Calculated properties

BaLuAuS₂Te (Cmcm, orthorhombic) was studied in N12 (remark: doubtful: it includes the strain energy of another functional's geometry), where its formation energy per atom equals -1.26 eV atom⁻¹.

Within r2SCAN meta-GGA, Sc₃CoCd (P6₃/mmc, hexagonal) is found to have a formation energy per atom of -0.18 eV atom⁻¹.